Simulation summary

## AlLuTa2O8 (space group P2)
HSE06 results
calculated smallest direct gap: 5.497 eV

## InBN2 (space group P3m1)
PET-OMAD-S (machine-learned potential) results
remark: doubtful: the cell is unstable against strain in DFT
elastic constant C11: 97.84 GPa
elastic constant C12: 248.5 GPa
elastic constant C13: 110.1 GPa
elastic constant C33: 547.2 GPa
elastic constant C44: 62.77 GPa

## V3Cu3B (space group Fd-3m)
PBE results
energy of formation: 0.01 eV/atom

## TaSbSe5 (space group I4mm)
PBEsol results
density: 3.701 g/cm³
mean distance to the nearest neighbour: 2.488 Å
lattice constant a: 6.502 Å
lattice constant c: 14.80 Å
mean distance from the Se site to its 2 nearest neighbours: 2.626 Å